Simulation summary

Na2Li2SrP2 (space group R-3m) by LDA → effective mass of electrons 0.38 m₀
tetragonal Rb5AuO2Te (space group #123) by HISS → effective mass of electrons 0.89 m₀
KMgPCl6 (space group P312) by LDA → effective mass of electrons 1.54 m₀
triclinic Zn3V2O8 (space group #2) by HISS → effective mass of electrons 2.20 m₀
hexagonal SnMgSeTe (space group #186) by rVV10 → effective mass of electrons 0.33 m₀
rhombohedral Cu3VSe3Te (space group #160) by AM05+U → effective mass of electrons 2.08 m₀
InAuZrCl6 (space group P3m1) by SCAN → effective mass of electrons 0.64 m₀
orthorhombic Mg2Cd2SeTe3 (space group #38) by r²SCAN → effective mass of electrons 0.16 m₀
trigonal Li3LuSc2Te6 (space group #162) by rMS-RPBEl → effective mass of electrons 0.56 m₀
BaSr3C8 (space group C2) by TASK → effective mass of electrons 0.56 m₀
tetragonal Cu4TiSe4 (space group #121) by HLE17 → effective mass of electrons 1.92 m₀
tetragonal Ba2Sr2As2O (space group #139) by r²SCAN → effective mass of electrons 0.25 m₀
monoclinic Ba6S5Te (space group #12) by TASK (remark: doubtful) → effective mass of electrons 0.45 m₀
trigonal ZnCd3STe3 (space group #156) by HSE06 → effective mass of electrons 0.14 m₀
tetragonal Al4PAsSb2 (space group #121) by LDA → effective mass of electrons 0.19 m₀
trigonal CdHgZn2S4 (space group #156) by LDA → effective mass of electrons 0.08 m₀
trigonal Mg5HgSe4Te2 (space group #156) by r²SCAN+rVV10 → effective mass of electrons 0.17 m₀
CaZnHf2O6 (space group Imm2) by LDA → effective mass of electrons 0.45 m₀
CdZn6S7 (space group R3m) by PBEsol → effective mass of electrons 0.17 m₀
Mg3BeO4 (space group P63mc) by PBEsol → effective mass of electrons 0.39 m₀
orthorhombic LuSc2In2N5 (space group #44) by r²SCAN → effective mass of electrons 0.84 m₀
monoclinic Mg4ZnCdS6 (space group #12) by HSE06 (remark: doubtful) → effective mass of electrons 0.32 m₀
rock-salt SrO (space group Fm-3m), at 4 GPa by LDA (VWN) → effective mass of electrons 0.49 m₀; vs experimental value: SrO (Fm-3m) at ambient pressure: electron mass = 0.77 m_e (polaron, Hall mobility)
CdZn3S3Se (space group R3m) by r²SCAN+rVV10 → effective mass of electrons 0.17 m₀